First-principles data

Calculations on Fe$_{2}$Pt$_{6}$Au [C2/m] with DFT-r2SCAN yield an average Bader volume of Fe of 9.8 Å^3, an average Bader volume of Pt of 16.5 Å^3 and an average Bader volume of Au of 16.5 Å^3.
Calculations on Au$_{4}$Sn [C2/m] with DFT-r2SCAN yield a total DOS at the Fermi energy calculated with SOC of 0.28 per eV per atom.
Calculations on Y$_{4}$GePS$_{2}$ [P2/m] with DFT-r2SCAN yield a real part of the dielectric function at 633 nm of 5.0 and an optical dielectric constant (imaginary part, 633 nm) of 7.7.
Calculations on Ca2InBi3 [C2/c] with r2SCAN+rVV10 yield a first-neighbor distance r(Bi–Bi) of 3.17 Å, a closest In–Bi contact distance of 3.19 Å and a closest Ca–Bi contact distance of 3.20 Å.